amorphous Si₃N₄ with 4.3×10¹⁴ cm⁻² NH₂ and 4.3×10¹⁴ cm⁻² NH, reaction N-H* + MoCl5 → N-MoCl4* + HCl at a full inhibitor layer of benzenethiol (bound by PhSH + NH2* → C6H5S* + NH3; 3.4 per nm²), less one molecule per cell,, in-plane cell area 1.16 nm² / HSE06-D3(BJ)//r²SCAN+rVV10 (remark: not checked against measurements; from a constrained structure, not a true saddle; its edge-sharing tetrahedra may be unusually reactive; one patch of a glass that a learned potential made; the slab has a lower form) / transition-state energy referenced to the reactants at infinite separation: -1.08 eV / activation energy Ea referenced to the adsorbed state: 0.37 eV / change in transition-state energy due to the inhibitor (inhibited − uninhibited, most favorable site on each): 0.18 eV
amorphous Al₂O₃ with 7.2 OH/nm², reaction O-H* + SiHCl3 → O-SiCl3* + H2, in-plane cell area 1.11 nm² / rev-vdW-DF2//r²SCAN+rVV10 (remark: r2SCAN+rVV10 missed its lab check on barriers; a higher saddle may lie on the way; one patch of a glass that a learned potential made; other bonds change too; the slab has a lower form) / transition-state energy referenced to the reactants at infinite separation: -0.20 eV
amorphous SiO2 with 4.1 OH per nm², reaction O-[C3H9Si]* + MoCp2H2 → O-MoH(C5H5)2* + [C3H9Si]H (MoCp2H2 = bis(cyclopentadienyl)dihydridomolybdenum) at a full inhibitor layer of (dimethylamino)trimethylsilane (bound by SiMe3(NMe2) + H* → SiC3H9* + C2H7N; 2.8 per nm²), 1.45 nm² cell / ωB97M-V//r²SCAN+rVV10 (remark: not checked against measurements; a spectator ligand has slipped on or left its metal; one patch of a glass that a learned potential made; the slab has a lower form) / transition-state energy referenced to the reactants at infinite separation: 3.05 eV / activation energy Ea referenced to the adsorbed state: 3.76 eV
bare (0001) face of ruthenium, reaction [C2H5O]* + Ru(PhEt)(Et-chd) → [C2H5O]Ru(PhEt)* + Et-chd (Ru(PhEt)(Et-chd) = (1-ethyl-1,4-cyclohexadiene)(ethylbenzene)ruthenium) at a full inhibitor layer of ethanol (bound by EtOH → C2H5O* + ½ H2; 5.7 per nm²), in-plane cell area 1.57 nm² / optB88-vdW//r²SCAN+rVV10 (remark: not checked against measurements; from a constrained structure, not a true saddle; the products lie above the transition state) / transition-state energy referenced to the reactants at infinite separation: 1.31 eV
bare (111) face of copper, reaction Ru(tmm)(CO)3 → Ru(CO)3* + tmm* (Ru(tmm)(CO)3 = tricarbonyl(trimethylenemethane)ruthenium) at a full inhibitor layer of benzenethiol (bound by PhSH → C6H5S* + ½ H2; 5.4 per nm²), in-plane cell area 1.48 nm² / optB88-vdW//r²SCAN+rVV10 (remark: not checked against measurements; a surface atom is drawn up, over an unknown barrier; from a constrained structure, not a true saddle; its electronic state is in doubt) / transition-state energy referenced to the reactants at infinite separation: 2.86 eV / activation energy Ea referenced to the adsorbed state: 3.41 eV / change in transition-state energy due to the inhibitor (inhibited − uninhibited, most favorable site on each): 2.96 eV
bare (110) face of molybdenum, reaction Mo(CO)6 → Mo(CO)5* + CO* at a full inhibitor layer of trimethylamine (bound by NMe3 → C3H8N* + ½ H2; 3.3 per nm²), in-plane cell area 1.54 nm² / r²SCAN+rVV10 (remark: not checked against measurements; the top may be a constrained point on the way into the layer) / transition-state energy referenced to the reactants at infinite separation: -0.56 eV / change in transition-state energy due to the inhibitor (inhibited − uninhibited, most favorable site on each): 4.75 eV
amorphous HfO₂ with 6.7 OH/nm², reaction Ru(tmm)(CO)3 → Ru(tmm)(CO)2* + CO (Ru(tmm)(CO)3 = tricarbonyl(trimethylenemethane)ruthenium) at a full inhibitor layer of aniline (bound by aniline + OH* → C6H6N* + H2O; 4.2 per nm²), less one molecule per cell,, in-plane cell area 1.19 nm² / optB88-vdW//r²SCAN+rVV10 (remark: not checked against measurements; from a constrained structure, not a true saddle; one patch of a glass that a learned potential made) / transition-state energy referenced to the reactants at infinite separation: 1.68 eV / activation energy Ea referenced to the adsorbed state: 2.38 eV / change in transition-state energy due to the inhibitor (inhibited − uninhibited, most favorable site on each): 1.10 eV
amorphous-phase Na₂Si₂O₅, reaction Si-O + H2O → Si-OH + H-O of one molecule with one Si-O bond, for one 1.57 Å Si–O bond chosen for a low-energy transition state, attacked Si bonded to 4 O, leaving O bonded to 1 Si and 3 Na at 92°, 100° and 147° to that bond / r²SCAN+rVV10 (remark: barely checked against measurements; a learned potential made the glass; other bonds change too; probably about 0.2 eV too low, to judge by coupled cluster on molecules; the search is unsure in glasses with a metal; the attacked bond doesn't fully break) / saddle-point energy (isolated molecule + pristine glass taken as zero): -0.06 eV
bare (110) face of tungsten, reaction Mo(PhEt)2 → C16H19Mo* + H* (by C-H scission; Mo(PhEt)2 = bis(ethylbenzene)molybdenum) at a full inhibitor layer of bis(dimethylamino)dimethylsilane (bound by SiMe2(NMe2)2 → SiC4H12N* + C2H6N*; 1.3 per nm²), less one molecule per cell,, in-plane cell area 1.48 nm² / r²SCAN+rVV10 (remark: not checked against measurements; a structure isn't fully relaxed) / transition-state energy referenced to the reactants at infinite separation: -2.48 eV / change in transition-state energy due to the inhibitor (inhibited − uninhibited, most favorable site on each): 1.42 eV / reaction energy to the adsorbed products, relative to the separated reactants: -3.60 eV
organosilicate glass (SiCOH) with one methyl group to three Si (modelled as Si30C10O55H30), reaction Si-CH3 + HCl → Si-Cl + CH4 of one molecule with one Si-CH3 bond, at one 1.84 Å bond picked as typical, with the attacked Si bonded to 3 O and 1 C, and the leaving C to 3 H and 1 Si at angles of 107°, 113° and 114° to the bond / r²SCAN+rVV10 (remark: barely checked against measurements; the glass is a bond-switching model; probably about 0.2 eV too low, to judge by coupled cluster on molecules) / saddle-point energy (isolated molecule + pristine glass taken as zero): 1.68 eV / barrier to reaction from the molecule's energetically most favourable state beside the bond: 2.08 eV
TiN(111) capped by 1 ML O in the next-layer N positions, with one in three O bearing H, reaction O-[C5H13O2Si]* + Hf(NMe2)4 → O-Hf(NMe2)3* + [C5H13O2Si]NMe2 (Hf(NMe2)4 = tetrakis(dimethylamido)hafnium) at a full inhibitor layer of trimethoxy(propyl)silane (bound by Si(nPr)(OMe)3 + H* → SiC5H13O2* + CH4O; 1.8 per nm²), in-plane cell area 1.62 nm² / optB88-vdW//r²SCAN+rVV10 (remark: not checked against measurements; from a constrained structure, not a true saddle; other bonds change too) / transition-state energy referenced to the reactants at infinite separation: 3.41 eV / activation energy Ea referenced to the adsorbed state: 4.63 eV